DFT results

1. ordered W0.5Mo0.5Ru3 [P-6m2], neutral ruthenium vacancy defect (VRu) (site 2 of 2), 24-atom cell, from the pure elements: PBEsol E_form 3.00 eV
2. NbN [Amm2], neutral N vacancy, under -0.75% of biaxial strain in the (11-20) plane, 32-atom cell, Nb-rich: SevenNet-l3i5 (machine-learned potential) E_form 1.27 eV